First-principles data

When InBi (indium bismuthide) (No. 187) is calculated with r²SCAN, the electronic DOS in a window of about ±0.2 eV centered on the Fermi energy is 0.493 states/eV per atom and the mean Fermi velocity ⟨v_F⟩ is 11.08 10⁵ m/s.
We ran GGA-PBEsol on Co5Cu (11-20) (No. 187) (slab thickness = 3.7 Å) and found that its electronic DOS in a window of about ±0.2 eV centered on the Fermi energy is 1.188 states/eV per atom and its maximum site-projected spin moment is 1.901 Bohr magnetons.
When SrCuZnGe2 (100) (No. 129) (slab thickness = 4.3 Å) is calculated with r²SCAN (remark: doubtful), the electronic DOS in a window of about ±0.2 eV centered on the Fermi energy is 0.374 states/eV per atom.
When SrRhZn (100) (No. 129) (slab thickness = 11.2 Å) is calculated with TM (remark: doubtful), the electronic DOS in a window of about ±0.2 eV centered on the Fermi energy is 0.533 states/eV per atom.
When Fe5Ni (010) (No. 12) (slab thickness = 14.6 Å) is calculated with HSE03 (remark: not the ground state), the electronic DOS in a window of about ±0.2 eV centered on the Fermi energy is 0.396 states/eV per atom, the degree of spin polarisation around E_F is -44.06 % and the maximum site-projected spin moment is 3.270 Bohr magnetons.
When Sc5Al3 (No. 139) is calculated with LDA, the electronic DOS in a window of about ±0.2 eV centered on the Fermi energy is 1.016 states/eV per atom.
When Co2N (dicobalt nitride) (No. 58) is calculated with WC (remark: doubtful: the average over energy may be far from the value at the Fermi level itself, and can even change the other way), the electronic DOS in a window of about ±0.2 eV centered on the Fermi energy is 0.860 states/eV per atom.
We ran vdW-DF2 on a 2D form of MoVTe4 (No. 8) (2 monolayers) and found that its electronic DOS in a window of about ±0.2 eV centered on the Fermi energy is 0.539 states/eV per atom.
We ran r2SCAN+SOC on W3GaAl3Ge2 (No. 5) and found that its electronic DOS in a window of about ±0.2 eV centered on the Fermi energy is 0.296 states/eV per atom.
We ran r²SCAN on Ti2Ta (10-11) (No. 191) (slab thickness = 4.5 Å) (remark: doubtful: the cells may differ in a second way, such as a distortion that only some of them made, so their differences needn't come from the stated change) and found that its electronic DOS in a window of about ±0.2 eV centered on the Fermi energy is 1.733 states/eV per atom.
When a (100) thin film of NiAu2In (thickness ≈ 8 Å, indexed as {110} in the underlying tetragonal cell, Ag substituted for the outermost In) is calculated with r²SCAN (remark: doubtful), the electronic DOS in a window of about ±0.2 eV centered on the Fermi energy is 0.501 states/eV per atom.
When CrRh (Cmmm) is calculated with GGA-PBEsol, the electronic DOS in a window of about ±0.2 eV centered on the Fermi energy is 1.021 states/eV per atom, the mean Fermi velocity ⟨v_F⟩ is 2.740 10⁵ m/s, the G_VRH is 80.80 GPa, the isotropic Young's modulus in the Voigt–Reuss–Hill (VRH) scheme is 221.3 GPa, the Poisson's ratio (Hill) is 0.369 and the speed of sound (longitudinal, polycrystalline) is 6.144 km/s.
We ran HSE on Ag7Cu (Cmmm) and found that its electronic DOS in a window of about ±0.2 eV centered on the Fermi energy is 0.229 states/eV per atom.
We ran HSE on Pd3Sn (100) (No. 139) (slab thickness = 6.1 Å) and found that its electronic DOS in a window of about ±0.2 eV centered on the Fermi energy is 0.251 states/eV per atom.
When Pd8InAl2 (100) (No. 12) (slab thickness = 19.3 Å) is calculated with HSE, the electronic DOS in a window of about ±0.2 eV centered on the Fermi energy is 0.304 states/eV per atom.
We ran SG4 on HfPtZn (100) (No. 63) (slab thickness = 6.5 Å) (remark: doubtful) and found that its electronic DOS in a window of about ±0.2 eV centered on the Fermi energy is 0.667 states/eV per atom.